Hf4BC3 in Pm-3m, uniaxial ε_[111] = +2.4%, ε⊥ = 0
functional: r2SCAN meta-GGA
nearest-neighbor distance averaged over all atoms: 2.357 angstrom
minimum distance from Hf to its nearest neighbors: 2.357 angstrom
d_max from Hf to its first coordination shell: 2.357 angstrom

SeO2 (selenium(IV) oxide) in P4_2/mbc, uniaxial ε_[100] = -3.6%, ε⊥ = 0
functional: r2SCAN+D3(BJ)
nearest-neighbor distance averaged over all atoms: 1.695 angstrom
minimum distance from O to its nearest neighbors: 1.639 angstrom
d_max from O to its first coordination shell: 1.808 angstrom

Cu2GeSe3 (copper germanium selenide) in Cc, [100], [010] shear strain component = +1.2%
functional: r2SCAN meta-GGA
nearest-neighbor distance averaged over all atoms: 2.385 angstrom
minimum distance from Ge to its nearest neighbors: 2.370 angstrom
d_max from Ge to its first coordination shell: 2.507 angstrom

TiNbMo2O6 in R3, on the lattice of TiVMo2O6
functional: r2SCAN meta-GGA
nearest-neighbor distance averaged over all atoms: 1.991 angstrom
average distance from the Nb site to its 6 nearest neighbors: 2.115 angstrom

tetragonal PbTiO3 in P4mm, +0.75% shear strain between [110] and [001]
functional: HSE06 hybrid DFT
nearest-neighbor distance averaged over all atoms: 1.965 angstrom
minimum distance from O to its nearest neighbors: 1.716 angstrom
d_max from O to its first coordination shell: 1.977 angstrom

RhCo3C in Pm-3m, same cell size and shape as RhCo3N
functional: DFT (PBEsol)
nearest-neighbor distance averaged over all atoms: 2.019 angstrom
average distance from the C site to its 6 nearest neighbors: 1.865 angstrom

WCrSi3C5 in P3m1, same cell size and shape as WTiSi3C5
functional: r2SCAN meta-GGA
nearest-neighbor distance averaged over all atoms: 1.929 angstrom
average distance from the Cr site to its 4 nearest neighbors: 1.980 angstrom

Co3Ni in P-6m2, +1% (0001) biaxial strain, out-of-plane dimension fixed
functional: DFT (PBEsol)
nearest-neighbor distance averaged over all atoms: 2.453 angstrom
minimum distance from Ni to its nearest neighbors: 2.463 angstrom
d_max from Ni to its first coordination shell: 2.487 angstrom

CoAgCu3 in R3m, -3% (0001) biaxial strain, out-of-plane dimension fixed
functional: r2SCAN meta-GGA
nearest-neighbor distance averaged over all atoms: 2.509 angstrom
minimum distance from Co to its nearest neighbors: 2.506 angstrom
d_max from Co to its first coordination shell: 2.537 angstrom

tetragonal AIS, uniaxial ε_[110] = -1.5%, ε⊥ = 0
functional: HSE06 hybrid DFT
nearest-neighbor distance averaged over all atoms: 2.489 angstrom
minimum distance from S to its nearest neighbors: 2.465 angstrom
d_max from S to its first coordination shell: 2.562 angstrom

Pb2TeSe in Ima2, on the lattice of In2TeSe
functional: DFT (PBEsol)
nearest-neighbor distance averaged over all atoms: 3.055 angstrom
mean first-shell distance ⟨R⟩ for the Pb site: 3.313 angstrom

Al2Se3S2 in Cm, same cell size and shape as In2Se3S2
functional: r2SCAN+D3(BJ)
nearest-neighbor distance averaged over all atoms: 2.380 angstrom
average distance from the Al site to its 4 nearest neighbors: 2.376 angstrom